clean Cu(111) surface, C atom (bonded to N and 3 C; one of 2 alike) of intact adsorbed Mo(NtBu)2(NMe2)2, adsorbate coverage of 0.67 per nm² / r2SCAN ΔSCF on r2SCAN+rVV10 geometries (remark: not checked against measurements) / core-level C 1s binding-energy shift (relative to C bonded to N and 3 C in gaseous Mo(NtBu)2(NMe2)2, after adding the adsorbate-free surface's work function): 0.10 eV / initial-state part of the C 1s shift (relative to C bonded to N and 3 C in gaseous Mo(NtBu)2(NMe2)2, after adding the adsorbate-free surface's work function): 1.69 eV / final-state (screening) part of the C 1s shift (relative to C bonded to N and 3 C in gaseous Mo(NtBu)2(NMe2)2, after adding the adsorbate-free surface's work function): -1.59 eV
α-cristobalite SiO2(101) surface with 4.9 single silanol groups per nm², band of the rock of CH3 bonded to N (the higher in wavenumber of 2 such; 3 modes per cell) at the reacting site after the step Hf-O-H* + Zr(NMe2)4 → Hf-O-Zr(NMe2)3* + HNMe2 (earlier: HfCl4 binds at O-H and loses Cl as HCl, then H2O replaces the grafted group's Cl with OH, releasing HCl (three times)), computational cell 1.6 nm² in area / r2SCAN+rVV10 (remark: such values missed their lab check in r2SCAN+rVV10; the product may have lower forms) / harmonic wavenumber of the band's lowest mode: 1250 cm-1 / harmonic wavenumber of the band's highest mode: 1276 cm-1
a-InGaZnO (In:Ga:Zn = 4:2:3), In atom (bonded to 6 O; 3.61 Å from the defect) at an O vacancy holding one H (charge -1; as H on metal; the missing O was bonded to 2 In and 1 Ga; nearest metals In at 1.8 Å, In at 1.8 Å, Ga at 2.1 Å, In at 3.1 Å and Ga at 3.2 Å) / LAK on r2SCAN geometries (remark: such values missed their lab check, which had only other elements; a learned potential made the glass; it may ionize in a larger cell; metals trap two of the electrons, and in HSE06 such forms are almost never as stable as charge +1) / quadrupole coupling C_Q of ¹¹⁵In: 220 MHz
amorphous ternary oxide containing gallium and zinc in a mole ratio of 2 to 1, Zn atom (bonded to 4 O at 1.88 to 2.14 Å), defect-free, melt-quenched sample 6 / DFT (r2SCAN) (remark: such values missed their lab check; a learned potential made the glass; the sign means little, as η is near 1) / quadrupole coupling C_Q of ⁶⁷Zn: -26.8 MHz / field-gradient asymmetry η: 1
a-InGaZnO (In:Ga:Zn = 10:1:1), In atom (bonded to 5 O at 2.02 to 2.19 Å), defect-free, melt-quenched sample 6 / DFT (r2SCAN) (remark: such values missed their lab check, which had only other elements; a learned potential made the glass) / quadrupole coupling C_Q of ¹¹⁵In: -88 MHz / field-gradient asymmetry η: 0.70
single Al adatom at a close-packed step on vicinal Ir(100) / r2SCAN+rVV10 (remark: this method missed its lab check on barriers) / hopping barrier on the upper terrace: 1.167 eV / hopping barrier along the step's foot: 0.800 eV / barrier for descending the step by a hop, from its upper edge: 1.445 eV / Ehrlich-Schwoebel barrier by a hop (descent saddle less terrace saddle): 0.365 eV / barrier for descending the step by exchange, from its upper edge: 1.659 eV / Ehrlich-Schwoebel barrier by exchange (descent saddle less terrace saddle): 0.580 eV
GaN, ruthenium-for-gallium substitution, charge state -1, S = 2, approximately Cs symmetry / hybrid DFT (HSE06) (remark: the ground state is unsure) / net spin on all the Ga atoms: 0.18 electrons / net spin on all the N atoms: 0.76 electrons / net spin on all the Ru atoms: 3.05 electrons
AlN, zinc–zinc defect pair (Zn_Al–Zn_Al), charge -1, spin 1/2, about Cs symmetry, nucleus: N with 3 Al at 1.85 to 1.88 Å and 1 Zn at 2.00 Å, 3.21 Å from the atom with the most spin, mean of 2 alike / r2SCAN on HSE06 geometries / quadrupole coupling eQVzz/h of ¹⁴N: 0.98 MHz / net spin on the atom (in its Voronoi cell): 0.064 electrons